First-principles data

Calculations on vacancy-mediated Ga diffusion on the Ir sublattice in fcc iridium (Fm-3m, no. 225) (path: the lowest for long-range travel) with RPBE (remark: the same calculation in PBEsol missed its lab check) yield a lowest principal value of the saddle's elastic dipole less the ground state's orientation average (positive if it expands the crystal) of -1.6 eV, a middle principal value of the saddle's elastic dipole less the ground state's orientation average (positive if it expands the crystal) of 3.1 eV and a highest principal value of the saddle's elastic dipole less the ground state's orientation average (positive if it expands the crystal) of 14.3 eV. With DFT (PBEsol), we obtain for Zr migration by the interstitial mechanism in monoclinic HfO2 (P21/c) (path: the lowest for long-range travel along one line, charge +4) (remark: a rival form or path lies close; not checked against measurements) a lowest principal value of the saddle's elastic dipole less the ground state's orientation average (positive if it expands the crystal) of -4.1 eV, a middle principal value of the saddle's elastic dipole less the ground state's orientation average (positive if it expands the crystal) of 9.7 eV and a highest principal value of the saddle's elastic dipole less the ground state's orientation average (positive if it expands the crystal) of 16.6 eV. With DFT (PBEsol), we obtain for vacancy-mediated W diffusion on the Rh sublattice in fcc rhodium (path: the lowest for long-range travel) (remark: a rival form or path lies close; this method missed its lab check) a lowest principal value of the saddle's elastic dipole less the ground state's orientation average (positive if it expands the crystal) of -1.3 eV, a middle principal value of the saddle's elastic dipole less the ground state's orientation average (positive if it expands the crystal) of 0.1 eV and a highest principal value of the saddle's elastic dipole less the ground state's orientation average (positive if it expands the crystal) of 11.9 eV. With HSE06 hybrid DFT, we obtain for W migration by the interstitial mechanism in 4H-SiC (P63mc) (path: the lowest for long-range travel within one plane, charge 0) (remark: a rival form or path lies close; not checked against measurements) a lowest principal value of the saddle's elastic dipole less the ground state's orientation average (positive if it expands the crystal) of -7.8 eV, a middle principal value of the saddle's elastic dipole less the ground state's orientation average (positive if it expands the crystal) of 6.5 eV and a highest principal value of the saddle's elastic dipole less the ground state's orientation average (positive if it expands the crystal) of 29.1 eV. With HSE06 hybrid DFT, we obtain for Ta migration by the interstitial mechanism in HfZrO4 (Pc) (an ordered alloy, path: the lowest for long-range travel along one line, charge +2) (remark: a rival form or path lies close; the supercell may bias an open shell's anisotropy; not checked against measurements) a lowest principal value of the saddle's elastic dipole less the ground state's orientation average (positive if it expands the crystal) of -5.7 eV, a middle principal value of the saddle's elastic dipole less the ground state's orientation average (positive if it expands the crystal) of 2.7 eV and a highest principal value of the saddle's elastic dipole less the ground state's orientation average (positive if it expands the crystal) of 22.7 eV. Calculations on O diffusing interstitially in osbornite (titanium nitride) (path: the lowest for long-range travel) with r2SCAN meta-GGA (remark: not checked against measurements) yield a lowest principal value of the saddle's elastic dipole less the ground state's orientation average (positive if it expands the crystal) of -0.8 eV, a middle principal value of the saddle's elastic dipole less the ground state's orientation average (positive if it expands the crystal) of -0.8 eV and a highest principal value of the saddle's elastic dipole less the ground state's orientation average (positive if it expands the crystal) of 5.8 eV. Calculations on Ru diffusing interstitially in wurtzite aluminum nitride (P63mc, no. 186) (path: the lowest for long-range travel within one plane, charge +2) with r2SCAN meta-GGA (remark: a rival form or path lies close; not checked against measurements) yield a lowest principal value of the saddle's elastic dipole less the ground state's orientation average (positive if it expands the crystal) of 1.6 eV, a middle principal value of the saddle's elastic dipole less the ground state's orientation average (positive if it expands the crystal) of 5.8 eV and a highest principal value of the saddle's elastic dipole less the ground state's orientation average (positive if it expands the crystal) of 17.1 eV. With DFT (PBEsol), we obtain for B migration by the interstitial mechanism in rock-salt ZrN (Fm-3m) (path: the lowest for long-range travel) (remark: a rival form or path lies close; not checked against measurements) a lowest principal value of the saddle's elastic dipole less the ground state's orientation average (positive if it expands the crystal) of -11.6 eV, a middle principal value of the saddle's elastic dipole less the ground state's orientation average (positive if it expands the crystal) of -2.3 eV and a highest principal value of the saddle's elastic dipole less the ground state's orientation average (positive if it expands the crystal) of 11.2 eV. With DFT (PBEsol), we obtain for B diffusing interstitially in wurtzite gallium nitride (P63mc, no. 186) (path: the lowest for long-range travel within one plane, charge +1) (remark: a rival form or path lies close; not checked against measurements) a lowest principal value of the saddle's elastic dipole less the ground state's orientation average (positive if it expands the crystal) of -16.4 eV, a middle principal value of the saddle's elastic dipole less the ground state's orientation average (positive if it expands the crystal) of -5.3 eV and a highest principal value of the saddle's elastic dipole less the ground state's orientation average (positive if it expands the crystal) of 6.1 eV. With r2SCAN meta-GGA, we obtain for vacancy-mediated As diffusion on the Si sublattice in CaF2-type cobalt disilicide (path: the lowest for long-range travel) (remark: a rival form or path lies close; not checked against measurements) a lowest principal value of the saddle's elastic dipole less the ground state's orientation average (positive if it expands the crystal) of -3.4 eV, a middle principal value of the saddle's elastic dipole less the ground state's orientation average (positive if it expands the crystal) of -3.0 eV and a highest principal value of the saddle's elastic dipole less the ground state's orientation average (positive if it expands the crystal) of 17.6 eV. Calculations on Mo diffusing interstitially in diamond cubic silicon (path: the lowest for long-range travel, charge 0) with r2SCAN meta-GGA (remark: a change of spin could lower the barrier; this method missed its lab check) yield a lowest principal value of the saddle's elastic dipole less the ground state's orientation average (positive if it expands the crystal) of 6.1 eV, a middle principal value of the saddle's elastic dipole less the ground state's orientation average (positive if it expands the crystal) of 9.4 eV and a highest principal value of the saddle's elastic dipole less the ground state's orientation average (positive if it expands the crystal) of 11.8 eV. With HSE06 hybrid DFT, we obtain for Ge diffusing interstitially in α-alumina (path: the lowest for long-range travel, charge +4) (remark: a rival form or path lies close; not checked against measurements) a lowest principal value of the saddle's elastic dipole less the ground state's orientation average (positive if it expands the crystal) of 1.6 eV, a middle principal value of the saddle's elastic dipole less the ground state's orientation average (positive if it expands the crystal) of 8.7 eV and a highest principal value of the saddle's elastic dipole less the ground state's orientation average (positive if it expands the crystal) of 23.8 eV. Calculations on Sn migration by the vacancy mechanism in hexagonal La2O3 (P-3m1) (path: the lowest for long-range travel within one plane, on La's site, paired with a vacancy of La, charge -2) with DFT (PBEsol) (remark: a rival form or path lies close; depends on the cell's size; not checked against measurements) yield a lowest principal value of the saddle's elastic dipole less the ground state's orientation average (positive if it expands the crystal) of 2.4 eV, a middle principal value of the saddle's elastic dipole less the ground state's orientation average (positive if it expands the crystal) of 11.6 eV and a highest principal value of the saddle's elastic dipole less the ground state's orientation average (positive if it expands the crystal) of 18.4 eV. Calculations on Na migration by the interstitial mechanism in C (Fd-3m) (path: the lowest for long-range travel, charge +1) with HSE06 hybrid DFT (remark: the same calculation in r2SCAN missed its lab check) yield a lowest principal value of the saddle's elastic dipole less the ground state's orientation average (positive if it expands the crystal) of -28.2 eV, a middle principal value of the saddle's elastic dipole less the ground state's orientation average (positive if it expands the crystal) of 18.3 eV and a highest principal value of the saddle's elastic dipole less the ground state's orientation average (positive if it expands the crystal) of 18.3 eV. With r2SCAN meta-GGA, we obtain for Al diffusing interstitially in zinc-blende indium phosphide (F-43m, no. 216) (path: the lowest for long-range travel, charge +3) (remark: this method missed its lab check) a lowest principal value of the saddle's elastic dipole less the ground state's orientation average (positive if it expands the crystal) of -5.4 eV, a middle principal value of the saddle's elastic dipole less the ground state's orientation average (positive if it expands the crystal) of -3.3 eV and a highest principal value of the saddle's elastic dipole less the ground state's orientation average (positive if it expands the crystal) of 0.5 eV. With DFT (PBEsol), we obtain for Al diffusing interstitially in cubic gallium arsenide (path: the lowest for long-range travel, charge +1) (remark: a rival form or path lies close; the same calculation in r2SCAN missed its lab check) a lowest principal value of the saddle's elastic dipole less the ground state's orientation average (positive if it expands the crystal) of -0.7 eV, a middle principal value of the saddle's elastic dipole less the ground state's orientation average (positive if it expands the crystal) of -0.7 eV and a highest principal value of the saddle's elastic dipole less the ground state's orientation average (positive if it expands the crystal) of 8.0 eV. With DFT (PBEsol), we obtain for vacancy-mediated In diffusion on the Cu sublattice in copper (Fm-3m, no. 225) (path: the lowest for long-range travel) (remark: this method missed its lab check) a lowest principal value of the saddle's elastic dipole less the ground state's orientation average (positive if it expands the crystal) of -1.2 eV, a middle principal value of the saddle's elastic dipole less the ground state's orientation average (positive if it expands the crystal) of 0.5 eV and a highest principal value of the saddle's elastic dipole less the ground state's orientation average (positive if it expands the crystal) of 6.1 eV. With r2SCAN meta-GGA, we obtain for K diffusing interstitially in zinc-blende SiGe (F-43m, no. 216) (an ordered alloy, path: the lowest for long-range travel, charge +1) (remark: a rival form or path lies close; not checked against measurements) a lowest principal value of the saddle's elastic dipole less the ground state's orientation average (positive if it expands the crystal) of -11.6 eV, a middle principal value of the saddle's elastic dipole less the ground state's orientation average (positive if it expands the crystal) of 8.5 eV and a highest principal value of the saddle's elastic dipole less the ground state's orientation average (positive if it expands the crystal) of 8.5 eV. With r2SCAN meta-GGA, we obtain for Ge diffusing interstitially in monoclinic gallium oxide (path: the lowest for long-range travel along one line, charge +2) (remark: a rival form or path lies close; not checked against measurements) a lowest principal value of the saddle's elastic dipole less the ground state's orientation average (positive if it expands the crystal) of -6.4 eV, a middle principal value of the saddle's elastic dipole less the ground state's orientation average (positive if it expands the crystal) of -4.5 eV and a highest principal value of the saddle's elastic dipole less the ground state's orientation average (positive if it expands the crystal) of 3.4 eV. Calculations on Na diffusing interstitially in cubic gallium phosphide (path: the lowest for long-range travel, charge +1) with DFT (PBEsol) (remark: a rival form or path lies close; not checked against measurements) yield a lowest principal value of the saddle's elastic dipole less the ground state's orientation average (positive if it expands the crystal) of -3.6 eV, a middle principal value of the saddle's elastic dipole less the ground state's orientation average (positive if it expands the crystal) of 5.7 eV and a highest principal value of the saddle's elastic dipole less the ground state's orientation average (positive if it expands the crystal) of 5.7 eV. Calculations on vacancy-mediated Si diffusion on the Co sublattice in hcp cobalt (path: the lowest for long-range travel within one plane) with DFT (PBEsol) (remark: a rival form or path lies close; the same calculation in RPBE missed its lab check) yield a lowest principal value of the saddle's elastic dipole less the ground state's orientation average (positive if it expands the crystal) of -0.8 eV, a middle principal value of the saddle's elastic dipole less the ground state's orientation average (positive if it expands the crystal) of 1.2 eV and a highest principal value of the saddle's elastic dipole less the ground state's orientation average (positive if it expands the crystal) of 5.6 eV. Calculations on B migration by the vacancy mechanism in MnP-type NiSi (Pnma) (path: the lowest for long-range travel along one line, on Si's site, paired with a vacancy of Si) with RPBE (remark: a rival form or path lies close; not checked against measurements) yield a lowest principal value of the saddle's elastic dipole less the ground state's orientation average (positive if it expands the crystal) of -0.2 eV, a middle principal value of the saddle's elastic dipole less the ground state's orientation average (positive if it expands the crystal) of 3.2 eV and a highest principal value of the saddle's elastic dipole less the ground state's orientation average (positive if it expands the crystal) of 5.2 eV. With r2SCAN meta-GGA, we obtain for Ge diffusing interstitially in cubic yttrium oxide (Ia-3, no. 206) (path: the lowest for long-range travel, charge +4) (remark: not checked against measurements) a lowest principal value of the saddle's elastic dipole less the ground state's orientation average (positive if it expands the crystal) of -16.3 eV, a middle principal value of the saddle's elastic dipole less the ground state's orientation average (positive if it expands the crystal) of -6.3 eV and a highest principal value of the saddle's elastic dipole less the ground state's orientation average (positive if it expands the crystal) of 3.8 eV. Calculations on H diffusing interstitially in fluorite calcium fluoride (path: the lowest for long-range travel, charge -1) with HSE06 hybrid DFT (remark: a rival form or path lies close; not checked against measurements) yield a lowest principal value of the saddle's elastic dipole less the ground state's orientation average (positive if it expands the crystal) of 0.8 eV, a middle principal value of the saddle's elastic dipole less the ground state's orientation average (positive if it expands the crystal) of 3.3 eV and a highest principal value of the saddle's elastic dipole less the ground state's orientation average (positive if it expands the crystal) of 3.8 eV.